Computed values

Au4Ag2PtNi in P4/mmm; DFT (PBEsol); theoretical density: 16.43 g/cm^3; average nearest-neighbor distance: 2.741 angstrom; lattice constant a: 4.664 angstrom; c-axis lattice parameter: 11.69 angstrom; mean first-shell distance at the Au site: 2.900 angstrom
Nb4Na2O11 in C2/m; DFT (PBEsol); theoretical density: 3.984 g/cm^3; average nearest-neighbor distance: 1.897 angstrom; lattice constant a: 16.03 angstrom; lattice parameter b: 3.772 angstrom; c-axis lattice parameter: 11.13 angstrom; ∠(a, c) of the conventional cell: 132.7 deg [experiment: Nb4Na2O11 (C2/c): density = 4.82 g/cm³ (X-ray density)]
V2Ti3S2Se8 in P3m1; PBE+D3(BJ); theoretical density: 5.404 g/cm^3; average nearest-neighbor distance: 2.481 angstrom; lattice constant a: 3.395 angstrom; c-axis lattice parameter: 28.98 angstrom; Ti-site bond length averaged over the 6 nearest neighbours: 2.508 angstrom
NaReO4 in I41/amd; DFT (PBEsol); theoretical density: 4.537 g/cm^3; lattice constant a: 6.181 angstrom; c-axis lattice parameter: 10.47 angstrom; Na-site bond length averaged over the 4 nearest neighbours: 2.316 angstrom [experiment: NaReO4 (I41/a): density = 5.39 g/cm³]
BiSb3Te6 in C2/m; PBE+D3(BJ); theoretical density: 6.961 g/cm^3; average nearest-neighbor distance: 3.029 angstrom; lattice constant a: 14.90 angstrom; lattice parameter b: 8.601 angstrom; c-axis lattice parameter: 11.14 angstrom; ∠(a, c) of the conventional cell: 116.5 deg
AlSc2N3 in P-3m1, P3m1-type order, 33% pairs of dissimilar atoms; DFT (PBEsol); theoretical density: 4.311 g/cm^3; average nearest-neighbor distance: 2.153 angstrom; lattice constant a: 3.075 angstrom; c-axis lattice parameter: 14.95 angstrom
BaSrPdO3 in Imm2; DFT (PBEsol); theoretical density: 6.526 g/cm^3; average nearest-neighbor distance: 2.204 angstrom; lattice constant a: 3.703 angstrom; lattice parameter b: 4.015 angstrom; c-axis lattice parameter: 12.99 angstrom; Pd-site bond length averaged over the 4 nearest neighbours: 2.034 angstrom
Zn in I-43d; r2SCAN meta-GGA (remark: doubtful); theoretical density: 7.106 g/cm^3 [experiment: Zn (hcp, P63/mmc): density = 7.14 g/cm³ (293 K)]